Simulation summary

[DFT (PBE)] C₂NbSb, sheet (remark: doubtful): electron affinity = 5.15 eV
[DFT (PBEsol)] W2Se3O, sheet (remark: doubtful): electron affinity = 3.26 eV
[HSE06@PBE] Mo2S3Se, sheet (remark: doubtful): electron affinity = 3.35 eV
[SCAN] Sb₂S₃ (diantimony trisulfide), sheet, uniaxial ε = -1.6% along the shortest lattice translation: electron affinity = 5.12 eV
[DFT-LDA] ordered AlSe₀.₅S₀.₅, sheet: electron affinity = 4.06 eV
[DFT-LDA] GaTe, sheet: electron affinity = 3.58 eV
[HSE06 hybrid DFT] WTe₂ (tungsten(IV) telluride), sheet: electron affinity = 3.46 eV
[HSE06@PBE] W2Se3S, sheet, +1% uniaxial strain along a shortest lattice vector: electron affinity = 3.36 eV